Within HSE06, the Sr–Sr complex (SrHf–SrHf) in polar orthorhombic HfO2 (Pca2_1) (remark: shallow levels aren't counted) is found to have a lower limit of the stable charge-state range of -4 e.

A C dopant on an As site (CAs) in luzonite-type InGa3As4 (in the growth environment that most promotes this defect) was studied in r2SCAN+rVV10 with HSE06 band edges, where its formation energy with the Fermi level at midgap equals 1.85 eV.

The La self-interstitial (La_i) in La2Zr2O7 (lanthanum zirconium oxide) (C2/m) (in the growth environment that most promotes this defect) was studied in r2SCAN with HSE06 band edges (remark: further charges may be stable), where its formation energy with the Fermi level at midgap equals -0.74 eV.

A Si monovacancy (VSi) in beta-Si3N4 was studied in r2SCAN with HSE06 band edges, where its unpaired electron count at charge -3 equals 1 and its unpaired electron count at charge -4 equals 0.00.

Within r2SCAN+rVV10 with HSE06 band edges, a N dopant on a S site (NS) in MoSeS (P-3m1) (in the growth environment that most promotes this defect) is found to have a formation energy E_f of the defect with charge 0 for a Fermi level at the top of the valence band of 1.58 eV and a formation energy E_f of the defect with charge -1 for a Fermi level at the top of the valence band of 1.86 eV.

Within r²SCAN, the Ga–H complex (Ga_Cd–H_i) in zinc-blende CdTe is found to have a binding energy of the complex for (Ga_Cd–H_i)^+2 formed from Ga_Cd^+1 + H_i^+1 (positive means attraction) of -0.33 eV and a binding energy of the complex for (Ga_Cd–H_i)^0 formed from Ga_Cd^+1 + H_i^-1 (positive means attraction) of 1.09 eV.

the (0001) tysonite LaF3 surface (P-3c1) (terminated by 3 F, with F beneath, from the bulk band edges) was studied in r²SCAN, where its electron affinity χ equals 2.14 eV.

The (111) surface of BaSe (Pm-3m) (ending in half a plane of Ba over Se) was studied in r2SCAN+rVV10, where its surface energy σ equals 0.61 J/m^2.

An Al dopant on a Hf site (AlHf) in KHfS2F (P2_1/m) was studied in HSE06, where its (+3/+1) level relative to the valence band maximum equals 0.72 eV, its (+3/+1) level's depth below the conduction band minimum equals 2.03 eV, its (+1/-1) level relative to the valence band maximum equals 0.97 eV and its (+1/-1) level's depth below the conduction band minimum equals 1.78 eV.

H in an interstitial position (H_i) in AgZn2InTe4 (silver zinc indium telluride) (I-42m) was studied in HSE06, where its (+1/-1) level relative to the valence band maximum equals 1.01 eV and its (+1/-1) level's depth below the conduction band minimum equals 0.52 eV.

An Al dopant on a Mg site (AlMg) in MgZnSeS (P3m1) (in the growth environment that most promotes this defect) was studied in r2SCAN with HSE06 band edges, where its formation energy with the Fermi level at midgap equals -0.87 eV.

Within r2SCAN+rVV10, the (110) Ag3SbTe4 surface (C2/m) (terminated by a half-occupied layer of Ag, with 2 Te beneath) is found to have a tensile surface stress τ averaged over in-plane directions of -0.3 N/m.

The (110) surface of Ca6Ag16N (calcium silver nitride) (Im-3m) (terminated by a half-occupied layer of Ag, with 4 Ag beneath) was studied in r²SCAN, where its surface energy σ equals 0.89 J/m^2.

The (112) surface of Ta2Ge (tantalum germanide) (I4/mcm) (Ta-terminated, with Ta2Ge2 beneath) was studied in r²SCAN, where its surface energy σ equals 1.99 J/m^2.

Within r2SCAN with HSE06 band edges, antisite Al on the Ta sublattice (AlTa) in AlTaO4 (aluminum tantalum oxide) (I4_1md) (remark: further charges may be stable) is found to have an emission bandwidth at 300 K for electron capture by a center of charge -1 of 0.74 eV.

Within r²SCAN, the (221) surface of YB4 (yttrium boride) (P4/mbm) (terminated by a half-occupied layer of B, with Y beneath) is found to have an outward shift δz of outer B atoms with respect to mid-slab of -0.66 Å.

The (001) surface of Ca2BiPtO6 (P21/c) (ending in O over 2 Ca) was studied in r²SCAN, where its work function Φ equals 3.45 eV.

Within r2SCAN with HSE06 band edges, a F dopant on an O site (FO) in KZn2(BO3)Cl2 (R32) is found to have a 300 K emission peak width (FWHM) for capture of a VBM hole by the -1 charge state of 0.68 eV.

H in an interstitial position (H_i) in Hf3SnO8 (hafnium tin oxide) (P2) (in the growth environment that most promotes this defect) was studied in r2SCAN with HSE06 band edges (remark: further charges may be stable), where its formation energy with the Fermi level at midgap equals 0.42 eV.

Within HSE06, the (10-11) surface of BaGa4O7 (barium gallium oxide) (P6_3/m) (O-terminated, with O and Ga beneath, from the bulk band edges) is found to have a VBM depth below vacuum of 7.54 eV.

The Sb self-interstitial (Sb_i) in orthorhombic Sb2Se3 (in the growth environment that most promotes this defect) was studied in r2SCAN+rVV10 with HSE06 band edges, where its formation energy E_f of the defect with charge +3 for a Fermi level at the top of the valence band equals -0.49 eV, its formation energy E_f of the defect with charge +2 for a Fermi level at the top of the valence band equals 0.19 eV, its formation energy E_f of the defect with charge +1 for a Fermi level at the top of the valence band equals 0.67 eV, its formation energy E_f of the defect with charge 0 for a Fermi level at the top of the valence band equals 1.84 eV and its formation energy E_f of the defect with charge -1 for a Fermi level at the top of the valence band equals 2.61 eV.

Within r2SCAN with HSE06 band edges, S on O's site in In2O3 (Pbcn) (site 8d at 0.15 0.39 0.4) (remark: further charges may be stable) is found to have an emission bandwidth at 300 K for electron capture by a center of charge +1 of 0.51 eV.

Within r²SCAN, the (105) surface of Fe5Al4Si (iron aluminum silicide) (P4/mmm) (Fe5Al4Si-terminated, with Fe5Al4Si beneath) is found to have a surface energy σ of 1.84 J/m^2.

The (010) surface of TaNiB (tantalum nickel boride) (Cmcm) (Ni-terminated, with Ta beneath) was studied in r²SCAN, where its tensile surface stress τ averaged over in-plane directions equals 3.3 N/m.

Ni2Si(P2O7)2 (C2/c) was studied in r2SCAN+U, where its distance to the convex hull equals 1 meV atom⁻¹ and its density equals 3.32 g/cc.

Within r²SCAN, a random alloy of CuGaSe0.5S1.5 (I-42d) is found to have a formation energy from the elements of -0.67 eV per atom.

Within r2SCAN+rVV10 with HSE06 band edges, antisite As on the In sublattice (AsIn) in InGa2As3 (indium gallium arsenide) (Cc) is found to have a (+2/+1) level relative to the valence band maximum of 0.28 eV, a (+2/+1) level's depth below the conduction band minimum of 0.72 eV, a (+1/0) level relative to the valence band maximum of 0.66 eV and a (+1/0) level's depth below the conduction band minimum of 0.35 eV.

P on Si's site in Ba2Si5N8 (Pmn21) (site 2a at 0 0.95 0.69, in the growth that favours it most) was studied in r2SCAN with HSE06 band edges, where its formation energy with the Fermi level at midgap equals -0.13 eV.

Within HSE06, the (11-20) Ag3AsSe3 surface (R3c) (Se-terminated, with a half-occupied layer of As and Ag beneath, from the bulk band edges) is found to have an electron affinity χ of 3.63 eV.

A dilute Ge solute in NiCu7 (Fm-3m) was studied in r²SCAN (remark: it replaces Cu; with a chemical potential of 0.0 eV for the replaced atom), where its E_sol relative to the pure solute element equals -0.28 eV.

Within HSE06, K3Sn5Cl3F10 (Cmcm) is found to have a computed bandgap in the monolayer limit of 4.18 eV.

Cd on Sn's site in BeCdSn2As4 (I-4) (site 2b at 0 0 0.5, in the growth that favours it most) was studied in r2SCAN+rVV10 with HSE06 band edges (remark: further charges may be stable), where its formation energy E_f of the defect with charge -1 for a Fermi level at the top of the valence band equals 1.34 eV and its formation energy E_f of the defect with charge -2 for a Fermi level at the top of the valence band equals 1.48 eV.